Calculated properties

Formula & Case & Theory & Remark & Stable charge state at the a-InGaZnO₄ VBM [e] & Thermodynamically stable charge state for E_F at the a-InGaZnO₄ CBM [e] \\
\hline
V_O–H complex near the a-Al₂O₃/a-InGaZnO₄ interface & 2.5 Å into the amorphous InGaZnO4 from interface 2 & HISS & one site in one model; shallow levels aren't counted; the passivant doesn't stay bonded at the defect; includes a wider rearrangement of the stack; its depth differs with its charge & 3 & 1 \\
V_O near the a-SiO₂/a-InGaZnO₄ interface, model 2 & 5.7 Å into the amorphous SiO2 from interface 2, at a site bonded to 2 Si & TASK & one site in one model; shallow levels aren't counted & 2 & 0.00 \\